InAl3P4 (space group P-43m), Sc on In's site, an ordered alloy by DFT-r2SCAN → Bader charge of the Sc atom in charge state 0 1.73 e
ScF3(100) at its fivefold site, top Sc atom (originally bonded to 5 F) carrying 3 CF3COO (the surface has 3 F fewer), 1.62 nm² cell by r2SCAN+rVV10 (remark: a state may be metastable; includes a rearrangement of the surface) → Bader charge of the Sc atom 2.28 e, total Bader charge of the ligands -2.25 e, outward shift of the Sc atom 0.18 Å, length of the shortest bond between Sc and a surface atom 2.02 Å, number of unbroken bonds between the Sc atom and the surface 4